| Formula | Symmetry | Method | Result |
|---|---|---|---|
| Ca2ZnMnO5 | Cmc21 | r2SCAN+U | N_V (300 K) 5.1e+19 cm⁻³; VB1–VB2 splitting in the spin channel of the VBM 0.07 eV; absolute energy difference between the majority- and minority-spin VBMs 0.13 eV |
| La2CoAg | Amm2 | DFT (r2SCAN) | density of states at the Fermi level 0.67 per eV per atom |
| MgSb2Te4 | R-3m | r2SCAN shifted to the HSE06 gap with spin–orbit coupling | ordinary index n_o at 589 nm (E ⊥ c) 5.22; refractive index along the c axis at 589 nm 5.61 |
| Pd3PtAg3 | R-3 | DFT (r2SCAN) | ħω_p 3.26 eV; RMS Fermi velocity 3.11 ×10⁵ m/s; resistivity–mean free path product (ρλ) 17.7 ×10⁻¹⁶ Ω m²; lowest free-carrier plasma energy 3.02 eV; maximum plasma frequency 3.68 eV; electrical resistivity times electron mean free path (ρ·λ) for transport along the best axis 13.8 ×10⁻¹⁶ Ω m² |